Calculated properties

Y$_{2}$Co$_{2}$In in Immm, No. 71 was studied in r2SCAN, where its on-site magnetic moment m_Y equals -0.23 Bohr magnetons and its on-site magnetic moment m_Co equals 1.60 Bohr magnetons.